DFT-LDA predicts that Co2ZrSi2 [No. 139] has a mean density of states in a window of roughly ±0.4 eV centred on E_F of 0.596 states/eV per atom.
PBEsol+U gives Cs4CdFeF8 [Cmmm] a maximum site-projected spin moment of 3.791 μ_B.